Formula, Space group, System, Method, Remark, Result
MoWCd2O8, No. 3, +2.4% uniaxial strain along [001], DFT-PBEsol, "doubtful: the k-points may have missed a band edge, or a crossing of bands", effective mass of electrons 1.63 mₑ
Al2GaBN4, No. 156, -, HSE06@PBE, -, calculated energy band gap 4.8 eV